Computed values

HSE06 run on Cs4K3RbCd8Sb4As4 (P1) finished: volume = 33.4 Å³ per atom
PBEsol run on Zr2Ni2Au (P4/mbm), W replacing Zr, site fraction 1/12 finished: density of states within about 0.4 eV of the Fermi level = 0.713 states/eV per atom
PET-MAD-S 1.6 (machine-learned potential) run on La5YP2S4 (P1) finished: bulk modulus = 76 GPa
HISS run on NbAu2 (P6/mmm), Si replacing Au, site fraction 1/18 finished: density of states within about 0.4 eV of the Fermi level = 0.342 states/eV per atom
vdW-DF-cx run on Ba3Cu2O6 (I4/mmm), (101) surface plane, slab thickness = 3.8 Å finished: work function = 3.88 eV
HSE06+BSE run on BeAg2SiTe4 (I-4) finished: median energy of the optical transitions = 4.058 eV
r2SCAN run on Si3CSn2 (Cm) finished: volume = 20.3 Å³ per atom
PBEsol run on NaAgMnTe2 (P3m1), As replacing Te (next to 1 Ag and 3 Mn), site fraction 1/12 (remark: not the ground state) finished: theoretical gap between filled and empty levels = 0.000 eV
HSE06 run on Ti3In3Al2 (P-62m), (10-10) surface plane, slab thickness = 12.8 Å finished: density of states within about 0.2 eV of the Fermi level = 0.409 states/eV per atom
r2SCAN run on YScPt4Al2 (P-6m2), Ni replacing Al, site fraction 1/8 finished: density of states within about 0.4 eV of the Fermi level = 0.493 states/eV per atom
r2SCAN run on PdAu6Sn (P-6m2), neutral Pd-on-Au antisite (site 2 of 2), 24-atom cell, from the pure elements finished: formation energy = -0.44 eV
SOGGA run on Ti3WSi8 (C222) finished: density of states within about 0.4 eV of the Fermi level = 0.342 states/eV per atom